compound	case	functional	electron affinity (EA) [eV]
SnTi2Hf2S10	Te incorporated on the S sublattice (next to 1 Sn and 2 Ti) in a sheet, 1 out of 30	HISS	5.37
AlOCl	sheet	LDA	4.07